Calculated properties

Within r2SCAN+rVV10, the strontium palladium antimonide Sr2Pd2Sb (C2/c) is found to have a ρλ along the worst axis of 55.4 ×10⁻¹⁶ Ω m². Within DFT (r2SCAN), Nb4Mo3Rh (Pmmm) is found to have a ρλ along the worst axis of 13.6 ×10⁻¹⁶ Ω m². Y3Rh2In4 intermetallic (P-6) was studied in DFT (r2SCAN), where its ρλ along the worst axis equals 39.5 ×10⁻¹⁶ Ω m². Within DFT (r2SCAN), Pd8SnAs2 (P-1) is found to have a ρλ along the worst axis of 25.0 ×10⁻¹⁶ Ω m². Sc2In3 (P4/m) was studied in DFT (r2SCAN), where its ρλ along the worst axis equals 22.4 ×10⁻¹⁶ Ω m² and its degree of spin polarization of the current equals -17 %. the hafnium nitride Hf6N5 (C2/m) was studied in DFT (r2SCAN), where its ρλ along the worst axis equals 19.3 ×10⁻¹⁶ Ω m². Hf4ZnGa3 intermetallic (Pmm2) was studied in DFT (r2SCAN), where its ρλ along the worst axis equals 28.3 ×10⁻¹⁶ Ω m². Within DFT (r2SCAN), Mg2Pd3Pt intermetallic (Cmmm) is found to have a ρλ along the worst axis of 18.1 ×10⁻¹⁶ Ω m². Within r2SCAN+rVV10, La2Ge2Bi (P4/mbm) is found to have a ρλ along the worst axis of 33.7 ×10⁻¹⁶ Ω m². TiV3Mo4 intermetallic (P4/mmm) was studied in DFT (r2SCAN), where its ρλ along the worst axis equals 5.70 ×10⁻¹⁶ Ω m². Within DFT (r2SCAN), La3Zn3Si (Imm2) is found to have a ρλ along the worst axis of 178 ×10⁻¹⁶ Ω m². La2Pt4CuP3 (P-4m2) was studied in DFT (r2SCAN), where its ρλ along the worst axis equals 52.5 ×10⁻¹⁶ Ω m². Within DFT (r2SCAN), LaScAu4Al2 intermetallic (R-3m) is found to have a ρλ along the worst axis of 20.5 ×10⁻¹⁶ Ω m². TiZn3 intermetallic (P63/mmc) was studied in DFT (r2SCAN), where its ρλ along the worst axis equals 17.6 ×10⁻¹⁶ Ω m². Y4Rh2Pt intermetallic (R-3m) was studied in DFT (r2SCAN), where its ρλ along the worst axis equals 18.3 ×10⁻¹⁶ Ω m². SrIrPtGe2 (P4/nmm) was studied in DFT (r2SCAN), where its ρλ along the worst axis equals 42.4 ×10⁻¹⁶ Ω m². Nb12ZnSn3 intermetallic (Pmmm) was studied in DFT (r2SCAN), where its ρλ along the worst axis equals 13.0 ×10⁻¹⁶ Ω m². Hf12In3Al intermetallic (P4/mmm) was studied in DFT (r2SCAN), where its ρλ along the worst axis equals 19.3 ×10⁻¹⁶ Ω m². the lanthanum zirconium germanide LaZrGe3 (P63/mmc) was studied in DFT (r2SCAN), where its ρλ along the worst axis equals 32.3 ×10⁻¹⁶ Ω m². BaPt2Sn intermetallic (Pnma) was studied in DFT (r2SCAN), where its ρλ along the worst axis equals 42.1 ×10⁻¹⁶ Ω m². Within DFT (r2SCAN), Fe2Al (I41/amd) is found to have a ρλ along the worst axis of 17.5 ×10⁻¹⁶ Ω m² and a degree of spin polarization of the current of 69 %. Hf6NbIn5 intermetallic (Cmmm) was studied in DFT (r2SCAN), where its ρλ along the worst axis equals 24.8 ×10⁻¹⁶ Ω m². AuTi4C2P (P-6m2) was studied in DFT (r2SCAN), where its ρλ along the worst axis equals 40.0 ×10⁻¹⁶ Ω m². Within DFT (r2SCAN), Sr4Au5Zn2 intermetallic (P2/m) is found to have a ρλ along the worst axis of 22.9 ×10⁻¹⁶ Ω m².